First-principles data

With r²SCAN, we obtain for Be2Si4C5 (#160) a net magnetization of 0.00 μ_B/atom.
With r²SCAN+D4, we obtain for GeO(SeO3) (#62) a net magnetization of 0.00 μ_B/atom.
With HSE06, we obtain for wurtzite AlAs (#186) a net magnetization of 0.00 μ_B/atom.
With r²SCAN, we obtain for Mg2HfTiN4 (#166) a net magnetization of 0.00 μ_B/atom.
With r²SCAN, we obtain for MnFeNi2B3 (#62) a net magnetization of 0.65 μ_B/atom.
With r²SCAN+rVV10, we obtain for MgRh2Se4 (#227) a net magnetization of 0.00 μ_B/atom.
With r²SCAN, we obtain for Ni9In7Ga2 (#191) a net magnetization of 0.00 μ_B/atom.
With r²SCAN, we obtain for ScGa (Cmcm) (remark: the magnetic order is undecided) a net magnetization of 0.10 μ_B/atom.
Calculations on LaTiAsO6 (P6322) with r²SCAN+U yield a net magnetization of 0.00 μ_B/atom.
Calculations on As3Te2 (#166) with vdW-DF3-opt2 yield a net magnetization of 0.00 μ_B/atom.
Calculations on Na2Zn15Al2 (R-3m) with PBEsol yield a net magnetization of 0.00 μ_B/atom.
Calculations on Ge4TeO11 (#2) with r²SCAN yield a net magnetization of 0.00 μ_B/atom.
With rev-vdW-DF2, we obtain for MoFeGe (#216) a net magnetization of 0.00 μ_B/atom.
With HSE06, we obtain for ZnGa2HfN4 (#121) a net magnetization of 0.00 μ_B/atom.
With HSE06, we obtain for β-Zn2P2O7 (C2/m) a net magnetization of 0.00 μ_B/atom.
Calculations on CsTl2LaSeS2 (#11) with r²SCAN+rVV10 yield a net magnetization of 0.00 μ_B/atom.
With r²SCAN, we obtain for Bi4GeO7Te (Pmc21) a net magnetization of 0.00 μ_B/atom.
Calculations on Li2Ti5N6 (R-3m) with PBEsol yield a net magnetization of 0.00 μ_B/atom.
Calculations on TlAl3As4 (#121) with r²SCAN+rVV10 yield a net magnetization of 0.00 μ_B/atom.
With r²SCAN, we obtain for orthorhombic GdAlO3 a net magnetization of 0.00 μ_B/atom.
With r²SCAN, we obtain for LiTa2Co2CuAl2 (#160) a net magnetization of 0.00 μ_B/atom.
Calculations on CdTiO3 (#26) with r²SCANh yield a net magnetization of 0.00 μ_B/atom.
Calculations on CuGa2F7 (#15) with r²SCAN+D4 yield a net magnetization of 0.00 μ_B/atom.
Calculations on Sc3Ti3Fe5Cu3Sn4Sb2 (#156) with r²SCAN yield a net magnetization of 0.00 μ_B/atom.